| compound | space group | case | method | volume [Å³ per atom] |
|---|---|---|---|---|
| Ba2LuPO6 | Fm-3m | (001) in-plane biaxial strain of +0.8% | HSE06 hybrid DFT | 12.7 |